dissociative (e,2e) ionization of gas-phase Fe(CO)3(N2) to N2⁺ and neutral Fe(CO)3 / r2SCAN-D4//ωB97X-D3(BJ) (remark: not checked against measurements) / thermochemical threshold energy at 0 K 16.43 eV
the gas-phase dissociative ionization e⁻ + WCpH2 → WH2 + Cp⁺ + 2 e⁻ / B2GP-PLYP-D3(BJ)//ωB97X-D3(BJ) (remark: not checked against measurements; a ground state's spin is unsure) / thermochemical threshold energy at 0 K 12.66 eV
the gas-phase dissociative electron attachment e⁻ + ZnEt(CF3) → Zn(CF3)⁻ + C2H5 / ωB97M-V//ωB97X-D3(BJ) (remark: not checked against measurements) / thermochemical threshold energy at 0 K 1.12 eV
the gas-phase ion-pair formation e⁻ + Co(EtCp) → Co⁺ + EtCp⁻ + e⁻ / B2GP-PLYP-D3(BJ)//ωB97X-D3(BJ) (remark: not checked against measurements) / thermochemical threshold energy at 0 K 8.56 eV
the gas-phase dissociative electron attachment e⁻ + CCl2Br → CClBr + Cl⁻ / ωB97M-V//ωB97X-D3(BJ) (remark: not checked against measurements) / thermochemical threshold energy at 0 K -0.68 eV
gas-phase dissociative electron attachment e⁻ + MoMeCl5 → MoMeCl4⁻ + Cl / PBE0-D3(BJ)//ωB97X-D3(BJ) (remark: not checked against measurements) / thermochemical threshold energy at 0 K -2.34 eV
dissociative electron capture by gaseous SeI4 to give SeI3⁻ and atomic iodine / CCSD(T)//ωB97X-D3(BJ) (remark: not checked against measurements) / thermochemical threshold energy at 0 K -3.26 eV
e + La(NH2) → La+ + NH2- + e (ion-pair production, gas phase) / PBE0-D3(BJ)//ωB97X-D3(BJ) (remark: not checked against measurements; an atom's spin-orbit lowering may be too small) / thermochemical threshold energy at 0 K 8.89 eV